According to DFT (PBEsol), Be₃Ba₃As₂PH₃ (R3) (+2.4% (10-10) biaxial strain) (remark: doubtful) has an electron effective mass of 1.22 m_0.
At the r2SCAN meta-GGA level, Rb2CuCl3 (I4/mmm) shows an electron effective mass of 0.46 m_0.
At the HSE06 hybrid DFT level, hexagonal CdTe (shear strain of +1.2% between the [11-20] and [1-100] directions) shows an electron effective mass of 0.10 m_0. In the lab, unstrained CdTe (F-43m) shows an electron mass of 0.096 m_e (298 K, density-of-states).
According to r2SCAN meta-GGA, KCO2H (Cmcm) (+2% biaxial strain in the (100) plane) has an electron effective mass of 1.80 m_0.
At the DFT-LDA level, MnC4N6 (P42/mnm) (remark: not the ground state) shows an electron effective mass of 1.35 m_0.
At the DFT (PBEsol) level, Hg₄SnZnS₂Se₄ (Cm) shows an electron effective mass of 0.24 m_0.
According to r2SCAN+rVV10, C₁₈H₈B₂N₄O₄ (P-1) (at 3 gigapascals) (remark: doubtful: the k-points may have missed a band edge, or a crossing of bands) has an electron effective mass of 1.91 m_0.
According to r2SCAN meta-GGA, wurtzite LiBr (P63mc) (at 1.5 GPa) has an electron effective mass of 0.41 m_0.
According to r2SCAN meta-GGA, HfGeSi2O8 (P3) (+1.6% biaxial strain in the (0001) plane) has an electron effective mass of 0.62 m_0.
According to DFT-LDA, Al₂BeSiN₄ (I-42m) has an electron effective mass of 0.37 m_0.
According to r2SCAN meta-GGA, orthorhombic ZnCu₂GeS₄ has an electron effective mass of 0.19 m_0.
At the r2SCAN+D3(BJ) level, C₃H₂₀N₄Te₁₀ (Fmm2) shows an electron effective mass of 0.94 m_0.